Calculated properties

at 1064 nm, r2SCAN carried to HSE06's gap by Miller's rule gives Hf₃SiO₈ in I-42m a d_max at 1064 nm for E(2ω) ∥ E(ω) of 2.28 pm/V, a powder d_eff (λ = 1064 nm) of 1.67 pm/V and a d_eff²/n³ for phase-matched SHG at 1064 nm of 0.25 pm²/V².
at 1064 nm, r2SCAN carried to HSE06's gap by Miller's rule gives Hf₇ZrO₁₆ in P1 a d_max at 1064 nm for E(2ω) ∥ E(ω) of 5.59 pm/V, a powder d_eff (λ = 1064 nm) of 3.10 pm/V and a d_eff²/n³ for phase-matched SHG at 1064 nm of 0.61 pm²/V².
at 1064 nm, r2SCAN carried to HSE06's gap by Miller's rule predicts that Zr₃TiO₈ in I-42m has a d_max at 1064 nm for E(2ω) ∥ E(ω) of 0.30 pm/V, a powder d_eff (λ = 1064 nm) of 0.22 pm/V and a d_eff²/n³ for phase-matched SHG at 1064 nm of 0.00 pm²/V².